compound, symmetry, method, result
Ba2HfTiRh2P4, C222, DFT-HSE06, density of states within about 0.2 eV of the Fermi level 0.309 states/eV per atom
AuZrGe₂, No. 123, DFT-PBEsol, lowest optical phonon at the zone centre (negative if imaginary) 76.95 cm⁻¹